Calculated properties

HSEsol gives BaSr3Ge2As4 [P2_1] (remark: doubtful: it includes the strain energy of another functional's geometry) a Ba2GeAs2–Sr2GeAs2 mixing energy (P21/c endmembers as reference) of 4.414 meV per atom. HSE06 hybrid DFT predicts that Ba7SrGe4As8 [P1] (remark: doubtful: it includes the strain energy of another functional's geometry) has a Ba2GeAs2–Sr2GeAs2 mixing energy (P21/c endmembers as reference) of 2.094 meV per atom.